Computed values

MnFeGe₂ (P4/mmm), under biaxial strain of -0.75% in the (100) plane; PBEsol; volume: 11.8 Å³ per atom
Ni₅Ge (C2/m); PBEsol; electronic density of states near the Fermi level (within about 0.4 eV): 1.390 states/eV per atom; spin polarization near EF: -8.07 %; maximum atom-resolved spin moment: 0.124 Bohr magnetons
NiRu6Al (P4/mmm), on the lattice of NiCu6Al; MACE-MPA-0 (machine-learned potential); C44: 221.5 GPa; Voigt-Reuss-Hill Poisson ratio ν_VRH: 0.361; longitudinal acoustic velocity (polycrystalline average): 8.085 km s⁻¹; transverse acoustic velocity vT in polycrystalline form: 3.771 km s⁻¹; θD from elastic constants: 551.3 K
1T''-niobium ditelluride; rev-vdW-DF2; E_form: -0.45 eV per atom
ZnSnAsP (I212121), +3.6% uniaxial strain along [100]; PBEsol+U; directionally averaged hole effective mass (harmonic mean): 0.082 m_e; E_strain: 5.915 meV per atom; uniaxial tensile stress (negative in compression): 2.376 GPa
CS2 (Pnma); HSE06+D3; theoretical Eg: 4.16 eV
VS (F-43m); HSE06; theoretical Eg: 0.00 eV
CdI2-type zirconium ditelluride, uniaxial strain ε = -0.8% along [1-100]; r2SCAN+D3(BJ); mean transverse strain ε_trans: 0.165 %
D019 Fe3Ga (P63/mmc); TASK; magnetization M: 1.89 μB/atom
ScMn₂Ga₅ (I4/mmm), spins antiparallel between neighbouring (101) planes; PBEsol; electronic density of states near the Fermi level (within about 0.4 eV): 0.738 states/eV per atom; maximum atom-resolved spin moment: 2.322 Bohr magnetons; total energy relative to the ferromagnetically initialized calculation: 223.9 meV per Mn atom
Sc₂Ti₂Ir₃ (R-3m), uniaxial strain ε = +1.5% along [1-100]; PBEsol; theoretical Eg: 0.00 eV
Cu6PNbS8 (P-4m2); r2SCAN; E_form: -0.47 eV per atom